[r2SCAN meta-GGA] Tl2RaGeTe4 (I-42m): magnetic moment = 0.0 μB/atom
[r2SCAN+rVV10] In2SnO2 (P-3): magnetic moment = 0.0 μB/atom
[r2SCAN meta-GGA] Ba3GaTiN4 (P-1): magnetic moment = 0.0 μB/atom
[r2SCAN+rVV10] Mg2Ti(CN2)N2 (I-4m2): magnetic moment = 0.0 μB/atom
[r2SCAN+rVV10] CuNbO3(CO2) (P4mm): magnetic moment = 0.0 μB/atom
[r2SCAN+U] CoRuO2(BO3) (Cc): magnetic moment = 0.0 μB/atom
[r2SCAN+U] Cu2VO3 (P-1) (remark: the magnetic order is undecided): magnetic moment = 0.2 μB/atom
[r2SCAN+rVV10] BaMg2Te3 (Cmcm): magnetic moment = 0.0 μB/atom
[r2SCANh] Cs7In5Si6O22 (Pm): magnetic moment = 0.0 μB/atom
[HSE06 hybrid DFT] YOsO4 (P21): magnetic moment = 0.0 μB/atom
[r2SCAN+U] HfTi3O5 (Cm): magnetic moment = 0.0 μB/atom
[r2SCAN meta-GGA] NiB3 (Imma) (remark: the magnetic order is undecided): magnetic moment = 0.0 μB/atom
[r2SCAN meta-GGA] IrSiO4 (P1): magnetic moment = 0.0 μB/atom
[r2SCAN+rVV10] Mg2Ti2Se5 (P-3) (remark: the magnetic order is undecided): magnetic moment = 0.1 μB/atom
[r2SCAN+rVV10] ordered Mg0.5Cd0.5S (Pna21): magnetic moment = 0.0 μB/atom
[r2SCAN meta-GGA] NbO2F (Im-3): magnetic moment = 0.0 μB/atom
[r2SCAN meta-GGA] Ni4AlSi3 (P-6m2): magnetic moment = 0.0 μB/atom
[r2SCAN meta-GGA] CsRbRuO4 (Pnma) (remark: the magnetic order is undecided): magnetic moment = 0.3 μB/atom
[r2SCAN meta-GGA] SrGaSn5 (Cm): magnetic moment = 0.0 μB/atom
[r2SCAN meta-GGA] Cs9Au7Sn2 (P-42m): magnetic moment = 0.0 μB/atom
[r2SCAN meta-GGA] Hf2Mn4InGa2C3 (Cmcm): magnetic moment = 0.0 μB/atom
[r2SCAN+rVV10] RbKAuBi (P21/m): magnetic moment = 0.0 μB/atom
[r2SCAN meta-GGA] SrLa2NiTe5 (Cm): magnetic moment = 0.0 μB/atom
[r2SCAN meta-GGA] Sr5O3 (P-3) (remark: the magnetic order is undecided): magnetic moment = 0.0 μB/atom
[r2SCAN+rVV10] cupric phosphate (Cu3(PO4)2) (P-1): magnetic moment = 0.0 μB/atom
[r2SCAN meta-GGA] Mg3MoN4 (Fmm2): magnetic moment = 0.0 μB/atom
[r2SCAN meta-GGA] Ba2GeO3 (Pnma): magnetic moment = 0.0 μB/atom
[r2SCAN+U] TiNb2O4 (P-1): magnetic moment = 0.1 μB/atom
[r2SCAN meta-GGA] Hf5FePd14 (P4/m): magnetic moment = 0.0 μB/atom
[r2SCAN meta-GGA] WMo3N6 (Cmcm): magnetic moment = 0.0 μB/atom
[r2SCAN+D4] La4SbO4I (C2/m): magnetic moment = 0.0 μB/atom
[r2SCAN+rVV10] Ti3PtP2 (Pmn21): magnetic moment = 0.0 μB/atom